r2SCAN+rVV10 gives Ni (001) on Ti-ended Ti2AlN (0001) a vertical distance across the interface of 1.97 angstrom. r2SCAN+rVV10 gives In (101) on baddeleyite-structured HfO2 (111) a vertical distance across the interface of 2.22 angstrom. r2SCAN+rVV10 predicts that Ag(111) on LaGaO3(010) (orthorhombic perovskite structure) has a vertical distance across the interface of 1.72 angstrom. r2SCAN+rVV10 gives Re (0001) on SnO2 (100) (remark: the interface didn't stay intact) a vertical distance across the interface of 1.23 angstrom. r2SCAN+rVV10 gives Rh (111) on PbWO4 (101) a vertical distance across the interface of 2.18 angstrom. r2SCAN+rVV10 gives Pt (111) on LiTaO3 (11−20) a vertical distance across the interface of 1.96 angstrom. r2SCAN+rVV10 gives In (101) on Mg2SiO4 (100) a vertical distance across the interface of 2.31 angstrom. r2SCAN+rVV10 predicts that Ir (001) on PbO (001) has a vertical distance across the interface of 2.35 angstrom. r2SCAN+rVV10 gives Ru (0001) on LaInO3 (100) a vertical distance across the interface of 1.48 angstrom. r2SCAN+rVV10 predicts that Mg (0001) on Mg-ended KMgF3 (001) has a vertical distance across the interface of 2.42 angstrom. r2SCAN+rVV10 gives Ta (110) on PtSi (011) a vertical distance across the interface of 1.82 angstrom. r2SCAN+rVV10 gives Mo (110) on LaGaO3 (120) (remark: the interface didn't stay intact) a vertical distance across the interface of 1.27 angstrom. r2SCAN+rVV10 gives Os (0001) on Y2SiO5 (001) a vertical distance across the interface of 2.23 angstrom. r2SCAN+rVV10 gives Ba (110) on BaSO4 (001) a vertical distance across the interface of 2.44 angstrom. r2SCAN+rVV10 gives Ru (0001) on diamond-structured C (001) a vertical distance across the interface of 1.99 angstrom. r2SCAN+rVV10 gives Rh (001) on corundum-structured Al2O3 (11−20) a vertical distance across the interface of 1.71 angstrom. r2SCAN+rVV10 predicts that RuAl (110) on Ni2Si (210) has a vertical distance across the interface of 1.83 angstrom. r2SCAN+rVV10 predicts that W (110) on Sr-ended SrSnO3 (010) has a vertical distance across the interface of 2.25 angstrom. r2SCAN+rVV10 gives In(101) on C(0001) (graphite structure) a vertical distance across the interface of 3.65 angstrom. r2SCAN+rVV10 gives Nb (110) on PbF2 (110) a vertical distance across the interface of 2.13 angstrom. r2SCAN+rVV10 gives Cu(111) on SrMoO4(112) (scheelite structure) a vertical distance across the interface of 1.52 angstrom. r2SCAN+rVV10 gives Rh (001) on NaTaO3 (120) a vertical distance across the interface of 1.43 angstrom. r2SCAN+rVV10 gives Cu3Au (111) on β-silicon nitride-structured Si3N4 (10−10) a vertical distance across the interface of 1.95 angstrom. r2SCAN+rVV10 gives Pb (111) on LaGaO3 (120) a vertical distance across the interface of 2.06 angstrom. r2SCAN+rVV10 predicts that Pt3Sn (111) on anatase-structured TiO2 (001) has a vertical distance across the interface of 2.28 angstrom. r2SCAN+rVV10 gives Ni(111) on BaO-ended BaTiO3(001) (cubic perovskite structure) (remark: the interface didn't stay intact) a vertical distance across the interface of 2.35 angstrom. r2SCAN+rVV10 predicts that Rh (001) on rutile-structured GeO2 (100) has a vertical distance across the interface of 1.56 angstrom. r2SCAN+rVV10 predicts that Ru (0001) on Sr-ended SrHfO3 (010) has a vertical distance across the interface of 2.36 angstrom. r2SCAN+rVV10 gives Ag (111) on YOF (0001) a vertical distance across the interface of 2.70 angstrom. r2SCAN+rVV10 predicts that Pt(001) on TiO2(101) (rutile structure) has a vertical distance across the interface of 1.64 angstrom. r2SCAN+rVV10 predicts that Cd (0001) on graphite-structured C (0001) has a vertical distance across the interface of 3.52 angstrom. r2SCAN+rVV10 predicts that Pb (001) on ZnO (10−10) has a vertical distance across the interface of 2.40 angstrom.